When the (105) face of AgCu2SbTe4 (I-42m, tetragonal) is calculated with r2SCAN+rVV10 (remark: perhaps lowered by a distortion), the surface energy is 0.46 J/m².
We ran r2SCAN+D4 on the (1-22) surface of P4O7Se (P-1) and found that its surface energy is 0.13 J/m².